Computed values

* Zr4MoC5 in R-3m, interstitial Cl: r2SCAN change in total magnetic moment of the cell on adding one Cl atom 0.00 Bohr magnetons
* Pd<sub>7</sub>B<sub>3</sub> in P6<sub>3</sub>mc, Cl interstitial (Cl<sub>i</sub>): r2SCAN change in total magnetic moment of the cell on adding one Cl atom 0.00 Bohr magnetons
* MoZrN in P4/nmm, Cl interstitial (Cl<sub>i</sub>): r2SCAN change in total magnetic moment of the cell on adding one Cl atom 0.00 Bohr magnetons
* TiZrPb<sub>2</sub>O<sub>6</sub> in P4mm, Cl interstitial (Cl<sub>i</sub>): r2SCAN change in total magnetic moment of the cell on adding one Cl atom 1 Bohr magnetons